Calculated properties

1. cubic aluminum phosphide (100) covered by monoclinic Co₂Al₉(001): r2SCAN+rVV10 minimum atom–atom distance between film and substrate 2.23 Å, interface dipole -1.79 eV